First-principles data

[ωB97X-D3(BJ)] gaseous BMe(OiPr), name: isopropoxo(methyl)boron: q_Hirshfeld(B) = 0.10 e, Hirshfeld charge of the methyl ligand = -0.06 e, net Hirshfeld charge on the OiPr ligand = -0.05 e, Hirshfeld spin on B = 0.73, sum of Hirshfeld atomic spin populations over the methyl ligand = 0.12, spin population on the O-i-Pr fragment from Hirshfeld analysis = 0.14
[ωB97X-D3(BJ)] gaseous BMe2(NEt2)⁺, doublet, cation of: (diethylamino)dimethylborane: q_Hirshfeld(B) = 0.26 e, net charge on each methyl ligand from Hirshfeld population analysis = 0.05 e, NEt2 ligand charge (Hirshfeld) = 0.66 e, Hirshfeld spin on B = 0.04, Hirshfeld spin population of each methyl group bound to the central atom = 0.04, NEt2 Hirshfeld spin population = 0.88
[ωB97X-D3(BJ)] gaseous B(SiH3)Cl2⁺, doublet, cation of: dichloro(silyl)borane: q_Hirshfeld(B) = 0.21 e, Hirshfeld group charge q(silyl) = 0.45 e, Hirshfeld atomic charge of each Cl = 0.17 e, Hirshfeld spin on B = 0.28, Hirshfeld-partitioned spin population of the silyl substituent = 0.40, integrated spin density on each Cl atom (Hirshfeld partitioning) = 0.16
[ωB97X-D3(BJ)] gaseous BH(CO)⁻, doublet, anion of: carbonylhydridoboron: q_Hirshfeld(B) = -0.31 e, q_Hirshfeld(H) = -0.10 e, net Hirshfeld charge on coordinated CO = -0.59 e, Hirshfeld spin on B = 0.47, Hirshfeld spin on H = 0.03, Hirshfeld spin population on the carbonyl ligand = 0.50
[ωB97X-D3(BJ)] gaseous BMe2(NH3), name: amminedimethylboron: q_Hirshfeld(B) = -0.06 e, net charge on each methyl ligand from Hirshfeld population analysis = -0.16 e, sum of Hirshfeld atomic charges over the NH3 ligand = 0.38 e, Hirshfeld spin on B = 0.67, Hirshfeld spin population of each methyl group bound to the central atom = 0.1, Hirshfeld spin population ρs(NH₃) = 0.12
[ωB97X-D3(BJ)] gaseous BCl3(NH3), name: amminetrichloroboron: q_Hirshfeld(B) = 0.08 e, Hirshfeld atomic charge of each Cl = -0.17 e, sum of Hirshfeld atomic charges over the NH3 ligand = 0.43 e
[ωB97X-D3(BJ)] gaseous BEt2Cl⁻, doublet, anion of: chlorodiethylborane (remark: the ion is at best metastable): q_Hirshfeld(B) = -0.12 e, least positive Hirshfeld charge on one ethyl ligand = -0.30 e, most positive Hirshfeld charge on one ethyl ligand = -0.28 e, q_Hirshfeld(Cl) = -0.29 e, Hirshfeld spin on B = 0.62, lowest Hirshfeld spin population on one ethyl ligand = 0.13
[ωB97X-D3(BJ)] gaseous BMe2Cl⁻, doublet, anion of: chlorodimethylborane (remark: the ion is at best metastable): q_Hirshfeld(B) = -0.15 e, net charge on each methyl ligand from Hirshfeld population analysis = -0.27 e, q_Hirshfeld(Cl) = -0.31 e, Hirshfeld spin on B = 0.63, Hirshfeld spin population of each methyl group bound to the central atom = 0.14, Hirshfeld spin on Cl = 0.09
[ωB97X-D3(BJ)] gaseous BCl3(PMe3)⁻, doublet, in loosely held pieces, anion of: trichloro(trimethylphosphine)boron (remark: the ion is at best metastable): q_Hirshfeld(B) = -0.11 e, minimum Hirshfeld atomic charge q(Cl) = -0.28 e, maximum Hirshfeld atomic charge q_max(Cl) = -0.25 e, Hirshfeld spin on B = 0.65, integrated spin density on each Cl atom (Hirshfeld partitioning) = 0.11
[ωB97X-D3(BJ)] gaseous BF3(SMe2)⁻, doublet, in loosely held pieces, anion of: (dimethyl sulfide)trifluoroboron: q_Hirshfeld(B) = 0.15 e, minimum Hirshfeld atomic charge q(F) = -0.27 e, maximum Hirshfeld atomic charge q_max(F) = -0.25 e, Hirshfeld spin on B = 0.00, integrated spin density on each F atom (Hirshfeld partitioning) = 0.00
[ωB97X-D3(BJ)] gaseous BF3(NCMe), name: (acetonitrile)trifluoroboron: q_Hirshfeld(B) = 0.29 e, Hirshfeld atomic charge of each F = -0.20 e, Hirshfeld charge on the acetonitrile ligand = 0.31 e
[ωB97X-D3(BJ)] gaseous B(OiPr)2, name: diisopropoxoboron: q_Hirshfeld(B) = 0.14 e, Hirshfeld charge on each isopropoxo ligand = -0.07 e, Hirshfeld spin on B = 0.73, Hirshfeld spin population on each isopropoxo ligand = 0.14
[ωB97X-D3(BJ)] gaseous BF(OH2), name: aquafluoroboron (remark: the neutral has a lower form): q_Hirshfeld(B) = 0.05 e, q_Hirshfeld(F) = -0.09 e, Hirshfeld charge on the aqua ligand = 0.03 e
[ωB97X-D3(BJ)] gaseous B(NMe2)⁺, doublet, cation of: (dimethylamido)boron: q_Hirshfeld(B) = 0.56 e, net Hirshfeld charge on the dimethylamide ligand = 0.44 e, Hirshfeld spin on B = 0.96, Hirshfeld spin pop. on NMe2 = 0.04
[ωB97X-D3(BJ)] gaseous BH2(OMe), name: methoxyborane: q_Hirshfeld(B) = 0.19 e, Hirshfeld charge of each terminal hydrogen attached directly to the central boron = -0.07 e, q_Hirshfeld(OMe) = -0.06 e
[ωB97X-D3(BJ)] gaseous BH(NH2), name: amidohydridoboron: q_Hirshfeld(B) = 0.05 e, Hirshfeld partial charge on the terminal hydrogen bound to the central boron = -0.06 e, Hirshfeld charge of the amido ligand = 0.01 e, Hirshfeld spin on B = 0.82, Hirshfeld spin population ρ_spin of the single-atom H substituent on the central B = 0.07, Hirshfeld spin density on the amido ligand = 0.11
[ωB97X-D3(BJ)] gaseous BMe(OMe)⁻, singlet, anion of: methoxo(methyl)boron: q_Hirshfeld(B) = -0.37 e, Hirshfeld charge of the methyl ligand = -0.30 e, q_Hirshfeld(OMe) = -0.34 e
[ωB97X-D3(BJ)] gaseous BMe2⁻, singlet, anion of: dimethylboron: q_Hirshfeld(B) = -0.42 e, net charge on each methyl ligand from Hirshfeld population analysis = -0.29 e
[ωB97X-D3(BJ)] gaseous BH(OH2)⁺, doublet, cation of: aquahydridoboron: q_Hirshfeld(B) = 0.38 e, Hirshfeld partial charge on the terminal hydrogen bound to the central boron = 0.02 e, Hirshfeld charge on the aqua ligand = 0.60 e, Hirshfeld spin on B = 0.84, Hirshfeld spin population ρ_spin of the single-atom H substituent on the central B = 0.06, Hirshfeld spin population on the aqua ligand = 0.1
[ωB97X-D3(BJ)] gaseous BCl3(NHMe2)⁻, doublet, in loosely held pieces, anion of: trichloro(dimethylamine)boron (remark: the ion is at best metastable): q_Hirshfeld(B) = -0.08 e, Hirshfeld atomic charge of each Cl = -0.26 e, Hirshfeld spin on B = 0.58, integrated spin density on each Cl atom (Hirshfeld partitioning) = 0.11
[ωB97X-D3(BJ)] gaseous BOCl2⁻, singlet, anion of: dichlorooxoboron: q_Hirshfeld(B) = 0.10 e, q_Hirshfeld(O) = -0.55 e, Hirshfeld atomic charge of each Cl = -0.28 e
[ωB97X-D3(BJ)] gaseous BH(NMe2), name: (dimethylamido)hydridoboron: q_Hirshfeld(B) = 0.04 e, Hirshfeld partial charge on the terminal hydrogen bound to the central boron = -0.06 e, net Hirshfeld charge on the dimethylamide ligand = 0.02 e, Hirshfeld spin on B = 0.80, Hirshfeld spin population ρ_spin of the single-atom H substituent on the central B = 0.07, Hirshfeld spin pop. on NMe2 = 0.13
[ωB97X-D3(BJ)] gaseous BMe(OtBu)⁺, singlet, cation of: (tert-butoxo)(methyl)boron: q_Hirshfeld(B) = 0.48 e, Hirshfeld charge of the methyl ligand = 0.18 e, Hirshfeld charge of the tert-butoxy group = 0.34 e
[ωB97X-D3(BJ)] gaseous BH2(AsH3)⁺, singlet, cation of: (arsine)dihydridoboron: q_Hirshfeld(B) = 0.27 e, Hirshfeld charge of each terminal hydrogen attached directly to the central boron = 0.00 e, Hirshfeld charge on the arsine ligand = 0.73 e